InTe2 (space group P-3m1), +0.5% biaxial strain in the (10-10) plane by GGA-PBEsol -> density of electronic states g(E) within roughly 0.2 eV on either side of the Fermi level 0.547 states/eV per atom, average Fermi velocity 7.983 10⁵ m/s, strain energy per atom 0.356 meV atom⁻¹, average in-plane normal stress (+ tensile, − compressive) 0.340 GPa
HgSn2PbS4 (space group Cmmm) by MGGAC -> density of electronic states g(E) within roughly 0.2 eV on either side of the Fermi level 0.098 states/eV per atom
Ag6CaGe2 (space group P4/mmm), +2% biaxial strain in the (001) plane by rev-vdW-DF2 -> density of electronic states g(E) within roughly 0.2 eV on either side of the Fermi level 0.279 states/eV per atom
Ag2In2GaSn3 (space group C222), +2% biaxial strain in the (100) plane, other dimensions held by v2-sregTM (remark: doubtful) -> density of electronic states g(E) within roughly 0.2 eV on either side of the Fermi level 0.352 states/eV per atom